Calculated properties

Compound & Space group & System & Method & Remark & Result \\
\hline
Sr$_{2}$InAlS$_{5}$ & #36 & electron transport & HSE06 with spin–orbit coupling & - & maximum PF/τ at 300 K with a Seebeck coefficient of at least 100 μV/K in magnitude 2.6 ×10¹⁰ W/(m K² s) \\
Sc2Se2S & C2/m & holes & r2SCAN with spin–orbit coupling & The undoped crystal's own electrons and holes change the coefficient by 10 μV/K or more up to 10¹⁸ per cm³ at 900 K, and the second set's often at heavier doping and lower temperature too. Those values hang on the gap, and on giving electrons and holes the same relaxation time. r2SCAN usually makes a gap too narrow. HSE06 gives these bands a gap of 1.41 eV & highest power factor normalised by the relaxation time at 300 K 5.0 ×10¹⁰ W/(m K² s); highest power factor normalised by the relaxation time at 600 K 14 ×10¹⁰ W/(m K² s); highest power factor normalised by the relaxation time at 900 K 29 ×10¹⁰ W/(m K² s) \\
CaAgP & P-62m & electrons & HSE06 with spin–orbit coupling & - & maximum PF/τ at 900 K with a Seebeck coefficient of at least 100 μV/K in magnitude 5.0 ×10¹⁰ W/(m K² s) \\
SrThBr6 & Pmma & electrons & r2SCAN with spin–orbit coupling & The electrons are so heavy that they may hop rather than move in bands, which the calculation assumes & highest power factor normalised by the relaxation time at 300 K 2.4 ×10¹⁰ W/(m K² s); highest power factor normalised by the relaxation time at 600 K 2.1 ×10¹⁰ W/(m K² s); highest power factor normalised by the relaxation time at 900 K 2.1 ×10¹⁰ W/(m K² s) \\